DFT results

| Formula | Symmetry | Case | Theory | Remark | Calculated largest energy gap near the Fermi level [eV] | Calculated electronic gap between occupied and empty levels [eV] | Total spin moment m_s of the cell [μB] | Maximum local spin moment [μB] |
|---|---|---|---|---|---|---|---|---|
| CuF₄Sr | I4/mcm, tetragonal | substitutional sulfur on the fluorine site, substitution level 1/16 | B1WC | doubtful | 2.394 | 1.621 | 1 | 0.896 |